Computed values

cubic iridium (Fm-3m) by RPBE (remark: not checked against measurements) -> formation energy of an Ir Frenkel pair (isolated vacancy and interstitial) 9.52 eV
an isolated pair of neutral Ga and Ta atoms, lowest electronic state found, the interaction energy over the bare nuclei's repulsion by scalar-relativistic r²SCAN (remark: not checked against measurements) -> Coulomb screening factor for atoms 0.8 Å apart 0.0110, Coulomb screening factor for atoms 0.9 Å apart 0.00745
wurtzite zinc monoxide (P6_3mc), complex formed by a N dopant on an O site and a missing Zn atom (N_O–v_Zn), spin-1/2 center with charge 0 and roughly C1 symmetry by DD-PBE0 on HSE06 geometries (remark: this charge is never the stable one) -> total nitrogen spin population 0.70 electrons, total oxygen spin population 0.26 electrons, total zinc spin population 0.04 electrons
pair of neutral Ru and In atoms in vacuum, lowest electronic state found, relative to the separated-atom limit by scalar-relativistic CCSD(T) (remark: not checked against measurements; less sure, as one determinant describes the pair poorly) -> interatomic potential at 1.4 Å 43.01 eV, interatomic potential at 1.5 Å 27.91 eV, interatomic potential at 1.6 Å 17.80 eV
insertion channel of the gas-phase SiH2 + SiCl(CH3)3 reaction leading to CH3SiH2SiCl(CH3)CH3 by CCSD(T)//ωB97X-D3(BJ) -> ΔH_r(T = 298 K) -207.7 kJ mol⁻¹
antipolar orthorhombic (Pbca) Hf0.5Zr0.5O2 with Si on 12.5% of the cation sites, stress-free, one quasi-random Hf14Zr14Si4O64 cell by DFT-r2SCAN (remark: not checked against measurements) -> shortest lattice parameter of the pseudocubic cell 5.026 angstrom, intermediate edge length of the pseudocubic cell 5.068 angstrom, largest pseudocubic lattice parameter 5.215 angstrom
a-HfO2/a-Al2O3 stack, Al atom (bonded to 5 O at 1.82 to 1.97 Å; 1.6 Å from the defect's centre; 0.1 Å into the amorphous HfO2 from the interface) at an O vacancy (charge +1; spin moment 1 μB; 1.7 Å into the amorphous HfO2 from the interface) in a stack by HSE06 ΔSCF (remark: atoms' shifts narrowly missed their lab check; one small model of the interface; the mean of any spin-split line; includes a wider rearrangement of the stack; the carrier is trapped on other atoms nearby; the frozen core made Al's shifts 12% off in test molecules; the band offset between the layers probably has the wrong sign) -> ΔE_B(Al 2p) referenced to the average line position inside the a-Al2O3 layer without the defect 0.49 eV
reaction SiH2Cl2* → SiHCl2* + H* on Si-terminated CoSi2(111) precovered with 5.4 SiCl per nm², lateral cell area: 1.12 nm² by RPBE//rev-vdW-DF2 -> E_a of the reverse step, with the products adsorbed apart as the reference 0.97 eV, transition-state energy relative to the gas-phase reactant 1.34 eV
reaction Ti(N(CH3)2)3Cp(g) + 13/2 [AlH(CH3)2]2(g) → Al3Ti(s) + Al(CH3)2Cp(g) + 9 Al(CH3)3(g) + 3 HCN(g) + 19/2 H2(g) by CCSD(T) with measured sublimation enthalpies and rev-vdW-DF2's formation energy of the solid -> heat of reaction at 298 K (ΔH) 8.80 eV
Al(N(CH3)2) adsorbed on Al-terminated θ-CuAl2(001) precovered with 13.7 O per nm², lateral cell area: 1.46 nm² by rev-vdW-DF2 (remark: the surface itself rearranges; the layer rearranges into a lower form than its reference; may include a further rebuilding of the surface) -> net Bader charge of the adsorbate 1.71 e, adsorption-induced work function shift Δφ -0.22 eV, harmonic ν_max of the adsorbate 2986 cm^-1
amorphous Si3N4 with 4.3 NH2 and 4.3 NH per nm², reaction [C5H9O2]* + Mo(CO)6 → [C5H9O2]Mo(CO)5* + CO at a full inhibitor layer of pivalic acid (bound by tBuCOOH + NH2* → C5H9O2* + NH3; 3.4 per nm²), 1.16 nm² cell, gas at 10 Pa by transition-state theory on r²SCAN+rVV10 (remark: not checked against measurements; from a constrained structure, not a true saddle; its edge-sharing tetrahedra may be unusually reactive; one patch of a glass that a learned potential made; the slab has a lower form; with estimated vibrations) -> Arrhenius activation energy E_a with the adsorbed state as initial state, T = 250 °C 1.70 eV, log10 of the first-order pre-exponential factor for reaction of the adsorbed species in s⁻¹ at 250 °C 12.2, decadic logarithm of the rate coefficient in s⁻¹ for reaction out of the adsorbed state at 250 °C -4.1, log10 of the back-reaction rate constant in s⁻¹ at 250 °C 12.5, log10 of the reactive sticking coefficient at 250 °C -18.1
Pb-doped m-ZrO2 (P21/c), 6.25 cat% Pb, with 3.12% compensating O vacancies, 0 GPa, Zr30Pb2O62 quasirandom supercell, single configuration by DFT-PBEsol (remark: not checked against measurements) -> tr(ε_∞)/3 5.46
amorphous InGaZnO4 of low density (5.24 g/cm³), O atom (bonded to 2 In and 2 Zn at 2.05 to 2.23 Å), defect-free, quenched sample 7 by r²SCAN with semicore states (remark: such values missed their lab check; a learned potential made the glass) -> ¹⁷O quadrupolar coupling constant C_Q 6.05 MHz
Al(N(CH3)2)_ads + H_ads → Al_ads + HN(CH3)2_ads on a CoAl(110) slab with a mixed Al/Co top layer by rev-vdW-DF2 (remark: this method missed its lab check; the saddle is only one stage's, and another may be higher; DFT didn't follow the whole path) -> activation energy relative to the separately adsorbed reactants 1.56 eV
clean m-HfO2(-111), one impact of a neutral 50 eV Ar atom, incident along the normal, aimed at a point 0.1 Å from the highest atom, which is O, on a line that passes 0.10 Å from O at the top and 1.82 Å from Hf 0.9 Å below the top, slab at 0 K, at the moment of the greatest force on the projectile by DFT-r2SCAN (remark: not checked against measurements; one trajectory, not a mean) -> potential energy with respect to the substrate at rest and the projectile at infinite separation 23.24 eV
Si(100)-(2×1) with one OH and one H coadsorbed on each dimer in a non-alternating arrangement along the row, C atom (in C6H16HfN2; bonded to 2 H, N and C; one of 2 alike) of the adsorbed product of the step O-H* + O-Hf(NEtMe)3* → (O)2Hf(NEtMe)2* + HNEtMe (earlier: Hf(NEtMe)4 binds at O-H and loses NEtMe as HNEtMe), coverage = 0.85/nm2 by r²SCAN ΔSCF on r²SCAN+rVV10 geometries (remark: its lab check passed, but had no case like this; the product may have lower forms) -> C 1s XPS peak position on a binding-energy scale zeroed at the adsorbate-free surface's vacuum level and calibrated with one measured line 290.29 eV
corundum (aluminum(III) oxide), complex formed by a Cl dopant on an O site and a missing O atom (Cl_O–v_O), charge 0, spin 1/2, about C1 symmetry, nucleus: O with 3 Al at 1.78 to 1.86 Å, 2.56 Å from the atom with the most spin by DD-PBE0 on HSE06 geometries -> ¹⁷O A_iso -73.8 MHz, ¹⁷O axial hyperfine parameter b with A∥ = a + 2b -7.62 MHz, e²qQ/h for ¹⁷O 3.37 MHz, site spin magnetisation (Voronoi-cell integration) 0.056 electrons
otherwise clean Si(001)-2×1, with one P atom just under the site, reaction SiH2Cl* → SiH2* + Cl* (decomposition of an adsorbed fragment; the group's Cl moves to a surface Si atom that is three or more bonds from its site, and its Si atom bonds to a surface Si atom that is two bonds from its site) at the two atoms of one dimer (Si-SiH2Cl and Si-Cl), 2.36 nm² cell by r²SCAN+rVV10 (remark: not checked against measurements; a state with two lone dangling bonds may have a lower, spin-polarized form; its electronic state is in doubt) -> energy of the products relative to the reactants -0.88 eV
clean W(110) surface, ZrCl4 adsorbed on a full inhibitor layer of (dimethylamino)trimethylsilane (bound by SiMe3(NMe2) → SiC5H14N* + ½ H2; 2.0 per nm²), slab cell with a surface area of 1.48 nm² by transition-state theory on optB88-vdW//r²SCAN+rVV10 (remark: not checked against measurements; the inhibitors move aside, over an unknown barrier; with estimated vibrations) -> k_B T² d ln k_des/dT for molecular desorption at 250 °C 1.43 eV, log10[k_des,mol (s⁻¹)] at 150 °C 0.6, log10[k_des,mol (s⁻¹)] at 250 °C 3.9, log10[k_des,mol (s⁻¹)] at 350 °C 6.1
amorphous SiO2 with 4.1 OH per nm², carrying the product of O-H* + Mo(PhEt)2 → O-Mo(PhEt)(PhEt·H)*, reaction Mo(PhEt)(PhEt·H)* + H2 → MoH(PhEt)(PhEt·H)* + H* (with that H on an atom that held the fragment), lateral cell area 1.45 nm², under 10 Pa of gas by transition-state theory on HSE06-D3(BJ)//r²SCAN+rVV10 (remark: not checked against measurements; a lower path may exist; a structure isn't fully relaxed; one patch of a glass that a learned potential made; the precursor's own reaction is doubtful; the saddle covers only part of the step; the slab has a lower form) -> Arrhenius activation energy E_a with the adsorbed state as initial state, T = 250 °C 1.04 eV, decadic logarithm of the rate coefficient in s⁻¹ for reaction out of the adsorbed state at 250 °C 1.3, log10 of the site-normalized forward reaction rate in s⁻¹ at 250 °C, treating the reaction as irreversible -6.3
substitutional phosphorus on an tungsten site in a-WN, site average by PBEsol on r²SCAN geometries (remark: not checked against measurements; a learned potential made the glass; some hops don't start from their lowest state; only 2 sites gave a value; sites were chosen for an easy hop of the host's atom) -> binding energy with an adjacent tungsten vacancy, positive when binding is favorable 0.24 eV, vacancy-assisted diffusion activation energy measured from the W self-diffusion value (difference of migration barriers, less the binding to the vacancy) -1.32 eV
clean Ge(111)-2×2 adatom surface, reaction B2H6(g) → BH3* + BH3(g) (dissociative adsorption; one BH3 stays on the Ge rest atom) at an adatom and the nearest rest atom (bare Ge and bare Ge), lateral cell area of 1.66 nm² by r²SCAN+rVV10 (remark: this method missed its lab check on barriers; the products lie above the transition state; the saddle covers only part of the step) -> energy barrier measured from the adsorbed state 0.33 eV, E_TS − E(separated reactants) 0.04 eV, energetic span of the reaction path, desorption included (largest rise from any state to a later one) 1.18 eV
tetragonal tungsten silicide (I4/mmm), C11b-type, [100] tensile test with a constant 2 GPa hydrostatic tensile preload, lateral and shear stresses relaxed, stress and strain zeroed at the preload by DFT-r2SCAN (remark: past the first instability in r2SCAN) -> d(Si–Si) (most elongated Si–Si bond, tensile strain ε = 15%) 2.765 angstrom, d(Si–Si) (most elongated Si–Si bond, tensile strain ε = 15.6%) 2.770 angstrom, d(Si–Si) (most elongated Si–Si bond, tensile strain ε = 16.2%) 2.776 angstrom, d(Si–Si) (most elongated Si–Si bond, tensile strain ε = 16.9%) 2.780 angstrom, d(Si–Si) (most elongated Si–Si bond, tensile strain ε = 17.5%) 2.784 angstrom
Cl-doped Cu Σ5 (310)[001] symmetric tilt grain boundary (fcc), Γ = 1/0.81 atoms/nm² by DFT-r2SCAN (remark: not checked against measurements) -> solute segregation energy at the as-cleaved fracture surface, no redistribution to more stable sites, relative to a substitutional site in bulk Cu (negative means attraction to the surface) -3.91 eV